crystal, space group, measured, method, remark, result
RbScF2Cl2, "P4/mmm, No. 123", -, r²SCAN, -, ε∞ (isotropic average) 2.549; directionally averaged long-wavelength refractive index 1.597; optical birefringence (extraordinary minus ordinary) 0.125
Na2Mg2Si2O7, "P-31m, No. 162", "Na2Mg2Si2O7 (phase not stated): refractive index 1.646 (at 589 nm, middle principal value)", PBEsol, -, ε∞ (isotropic average) 2.842; directionally averaged long-wavelength refractive index 1.686; optical birefringence (extraordinary minus ordinary) 0.013
Na2YAgI2Br4, "P1, No. 1", -, PBEsol, -, ε∞ (isotropic average) 3.812; directionally averaged long-wavelength refractive index 1.952
Cs4Au2BiSb, "Amm2, No. 38", -, PBEsol, doubtful, ε∞ (isotropic average) 7.890; directionally averaged long-wavelength refractive index 2.809